First-principles data

At the optPBE-vdW level, CaAgSCl [R3m] shows a lowest zone-centre optic mode frequency (negative when imaginary) of 84.87 cm^-1.